Simulation summary

Crystal  System  Functional  Remark  Most stable charge state from the valence-band maximum to the conduction-band minimum of bixbyite In₂O₃ [e]
interstitial H near the interface of amorphous Al2O3 on bixbyite In2O3(001)  2.1 Å into the bixbyite In2O3 from interface 1, bonded to 1 O at charge +1, bonded to 1 In at charge -1  HSE06  one site in one model; shallow levels aren't counted; its depth differs with its charge  1